HSE06 run on orthorhombic In4SiGeS2Te4 (Amm2) finished: average DOS within approximately ±0.4 eV of the Fermi level = 0.342 states/eV per atom
HSE06 run on tetragonal Zn4Hf4Bi3Sb (I4mm) finished: average DOS within approximately ±0.4 eV of the Fermi level = 0.339 states/eV per atom, excess enthalpy over a mechanical mixture of P4/nmm ZnHfBi and P4/nmm ZnHfSb = 4.382 meV atom⁻¹
PBEsol run on Mg2Mn5Se2Te5 (R3m) (remark: not the ground state) finished: average DOS within approximately ±0.4 eV of the Fermi level = 0.464 states/eV per atom, near-E_F spin polarization = -71.04 %, largest atomic spin magnetic moment = 4.403 μB
AM05 run on orthorhombic La3Y3Zn3AlGa2 (Imm2) finished: average DOS within approximately ±0.4 eV of the Fermi level = 0.785 states/eV per atom
SOGGA run on rhombohedral YZr3Al8 (R3m) finished: average DOS within approximately ±0.4 eV of the Fermi level = 0.404 states/eV per atom
r2SCAN+rVV10 run on monoclinic Ti2MoZr6N3 (C2/m), -3% strain along [010], no Poisson relaxation finished: average DOS within approximately ±0.4 eV of the Fermi level = 0.667 states/eV per atom, energy difference ΔE with respect to the unstrained lattice = 9.907 meV atom⁻¹, uniaxial stress σ (positive in tension) = -6.385 GPa
r²SCAN run on orthorhombic Ni5Sn (Cmmm) (remark: doubtful: the cells may be in different spin or electronic states, so their differences needn't come from the stated change) finished: average DOS within approximately ±0.4 eV of the Fermi level = 1.373 states/eV per atom
vdW-DF3-opt2 run on orthorhombic Mg3Hf3NiPd5 (Cmm2) finished: average DOS within approximately ±0.4 eV of the Fermi level = 0.594 states/eV per atom